DFT results

| crystal | case | functional | remark | result |
|---|---|---|---|---|
| bare monoclinic HfO2(-111) | ligand transfer O* + TaF5 → O-TaF4* + F*, which hands F to a top Hf atom (originally bonded to 6 O), 1.31 nm² cell | r2SCAN+rVV10 | - | Bader charge of the reacting O atom at the transition state -1.36 e; Bader charge of the reacting Hf atom at the transition state 2.75 e; Bader charge of the reacting Ta atom at the transition state 3.17 e; Bader charge of the reacting F atom at the transition state -0.72 e |
| hydroxylated wurtzite ZnO(0001) bearing 5.6 bridging OH groups per nm² | reaction O-H* + O-ZnMe* → (O)2Zn* + CH4 (later ligand exchange; following O-H* + ZnMe2 → O-ZnMe* + CH4; the grafted Zn is bonded to one O and one OH of the surface), A_cell = 1.08 nm² | r2SCAN+rVV10 | the polar slab has an unscreened field; charges from the smooth valence density | Bader charge on the reacting O atom in the transition state -1.23 e; Bader charge on the reacting H atom in the transition state 0.37 e; Bader charge on the reacting Zn atom in the transition state 1.19 e; Bader charge on the reacting C atom in the transition state -0.29 e |
| hydroxylated α-cristobalite SiO2(101) (single silanols, 4.9 OH/nm²) | reaction O-H* + SnEt4 → O-SnEt3* + C2H6 (first ligand exchange), A_cell = 1.63 nm² | r2SCAN+rVV10 | charges from the smooth valence density | Bader charge on the reacting O atom in the transition state -1.50 e; Bader charge on the reacting H atom in the transition state 0.36 e; Bader charge on the reacting Sn atom in the transition state 1.56 e; Bader charge on the reacting C atom in the transition state -0.37 e |